Computed values

## TaNbMoP3 in Cm, #8, neutral Ta-on-Mo antisite, supercell size: 36 atoms, reference: pure elements
PBEsol results
formation enthalpy: -0.66 eV